DFT results

At the DFT-r2SCAN level, Ca<sub>4</sub>Ta<sub>6</sub>O<sub>19</sub> [I23, no. 197] shows an ε<sub>∞</sub> of 4.09, a lattice contribution to the static dielectric constant of 32.8, a refractive index of 2.02, an optical anisotropy Δn of 0.000, an optical reflectivity at photon energies below E<sub>g</sub> of 0.115 and an electronic polarizability α<sub>e</sub> of 48.1 Å³ per formula unit.
According to DFT-r2SCAN, Ba<sub>3</sub>SrY<sub>2</sub>Sb<sub>2</sub>O<sub>12</sub> [R3, no. 146] has an ε<sub>∞</sub> of 3.90, a lattice contribution to the static dielectric constant of 18.7, a refractive index of 1.97, an optical anisotropy Δn of 0.011, an optical reflectivity at photon energies below E<sub>g</sub> of 0.107 and an electronic polarizability α<sub>e</sub> of 34.7 Å³ per formula unit.
At the DFT-HSE06 level, Ag2ScInO4 [P-3m1] shows an ε<sub>∞</sub> of 4.70, a refractive index of 2.17, an optical anisotropy Δn of 0.069, an optical reflectivity at photon energies below E<sub>g</sub> of 0.136 and an electronic polarizability α<sub>e</sub> of 15.0 Å³ per formula unit.
According to DFT-r2SCAN, spodiosite-type Ca<sub>2</sub>(AsO<sub>4</sub>)Cl has an ε<sub>∞</sub> of 3.01, a lattice contribution to the static dielectric constant of 6.29, a refractive index of 1.73, an optical anisotropy Δn of 0.022, an optical reflectivity at photon energies below E<sub>g</sub> of 0.072 and an electronic polarizability α<sub>e</sub> of 11.8 Å³ per formula unit.
According to r2SCAN and HSE06, Sr2ZnIrO6 [I4/m] has an ε<sub>∞</sub> of 5.58, a lattice contribution to the static dielectric constant of 17.8, a refractive index of 2.36, an optical anisotropy Δn of 0.017, an optical reflectivity at photon energies below E<sub>g</sub> of 0.164 and an electronic polarizability α<sub>e</sub> of 17.8 Å³ per formula unit.
At the DFT-r2SCAN level, Mg<sub>2</sub>ZrSnO<sub>6</sub> [R3, no. 146] shows an ε<sub>∞</sub> of 3.84, a lattice contribution to the static dielectric constant of 10.3, a refractive index of 1.96, an optical anisotropy Δn of 0.022, an optical reflectivity at photon energies below E<sub>g</sub> of 0.105 and an electronic polarizability α<sub>e</sub> of 13.2 Å³ per formula unit.
At the DFT-r2SCAN level, orthorhombic BaSi2 [Pnma] shows an ε<sub>∞</sub> of 10.3, a lattice contribution to the static dielectric constant of 6.96, a refractive index of 3.21, an optical anisotropy Δn of 0.053, an optical reflectivity at photon energies below E<sub>g</sub> of 0.276 and an electronic polarizability α<sub>e</sub> of 16.0 Å³ per formula unit.
According to DFT-r2SCAN, silver dichromate [P-1, no. 2] has an ε<sub>∞</sub> of 5.91, a lattice contribution to the static dielectric constant of 4.19, a refractive index of 2.43, an optical anisotropy Δn of 0.308, an optical reflectivity at photon energies below E<sub>g</sub> of 0.174 and an electronic polarizability α<sub>e</sub> of 21.6 Å³ per formula unit.
At the DFT-HSE06 level, ScPSe<sub>2</sub>S<sub>2</sub> [P-1, no. 2] shows an ε<sub>∞</sub> of 5.82, a refractive index of 2.41, an optical anisotropy Δn of 0.434, an optical reflectivity at photon energies below E<sub>g</sub> of 0.171 and an electronic polarizability α<sub>e</sub> of 20.9 Å³ per formula unit.
At the DFT-HSE06 level, ZnRh2Se4 [Fd-3m] shows an ε<sub>∞</sub> of 11.7, a refractive index of 3.42, an optical anisotropy Δn of 0.000, an optical reflectivity at photon energies below E<sub>g</sub> of 0.299 and an electronic polarizability α<sub>e</sub> of 26.6 Å³ per formula unit.
At the DFT-HSE06 level, strontium metaantimonate [P6<sub>3</sub>/mcm, no. 193] shows an ε<sub>∞</sub> of 3.12, a refractive index of 1.77, an optical anisotropy Δn of 0.159, an optical reflectivity at photon energies below E<sub>g</sub> of 0.077 and an electronic polarizability α<sub>e</sub> of 13.0 Å³ per formula unit.
At the DFT-HSE06 level, LuBiO4 [C2/c] shows an ε<sub>∞</sub> of 5.10, a refractive index of 2.26, an optical anisotropy Δn of 0.161, an optical reflectivity at photon energies below E<sub>g</sub> of 0.149 and an electronic polarizability α<sub>e</sub> of 10.5 Å³ per formula unit.
According to DFT-r2SCAN, dolomite-type MgSn(BO<sub>3</sub>)<sub>2</sub> has an ε<sub>∞</sub> of 3.17, a lattice contribution to the static dielectric constant of 4.90, a refractive index of 1.78, an optical anisotropy Δn of 0.123, an optical reflectivity at photon energies below E<sub>g</sub> of 0.079 and an electronic polarizability α<sub>e</sub> of 9.61 Å³ per formula unit.
According to DFT-r2SCAN, K<sub>2</sub>Cu<sub>2</sub>ThS<sub>4</sub> [C2/m, no. 12] has an ε<sub>∞</sub> of 5.33, a lattice contribution to the static dielectric constant of 5.60, a refractive index of 2.31, an optical anisotropy Δn of 0.460, an optical reflectivity at photon energies below E<sub>g</sub> of 0.157 and an electronic polarizability α<sub>e</sub> of 29.4 Å³ per formula unit.
At the DFT-r2SCAN level, lanthanum yttrium oxide [C2, no. 5] shows an ε<sub>∞</sub> of 3.90, a lattice contribution to the static dielectric constant of 11.4, a refractive index of 1.98, an optical anisotropy Δn of 0.005, an optical reflectivity at photon energies below E<sub>g</sub> of 0.108 and an electronic polarizability α<sub>e</sub> of 9.76 Å³ per formula unit.
According to DFT-HSE06, NaMo<sub>6</sub>Cl<sub>13</sub> [P-1, no. 2] has an ε<sub>∞</sub> of 3.89, a refractive index of 1.97, an optical anisotropy Δn of 0.082, an optical reflectivity at photon energies below E<sub>g</sub> of 0.107 and an electronic polarizability α<sub>e</sub> of 55.7 Å³ per formula unit.